Simulation summary

Nb2Mo2S7Se (space group No. 156); GFN1-xTB (tight binding) (remark: without LO-TO splitting); top zone-centre optical mode: 396 cm⁻¹
PbTiO3 (space group P4mm); PBE0; theoretical direct gap Eg,dir: 3.840 eV
NiAs-type titanium arsenide (space group No. 194), +1.6% equibiaxial strain in (0001); r2SCAN; density of states within about 0.2 eV of the Fermi energy: 0.740 states/eV per atom; mean Fermi speed: 3.097 10⁵ m/s; E_strain: 4.382 meV per atom; ⟨σ∥⟩ (tension positive): 2.530 GPa
CaIn2Sn (space group No. 123); r2SCAN; ρ: 6.165 g/cm3; nearest-neighbor distance averaged over all atoms: 3.291 Å; unit cell dimension a: 4.654 Å; length of lattice vector c: 4.829 Å; average nearest-neighbor distance at the 12-coordinate In site: 3.333 Å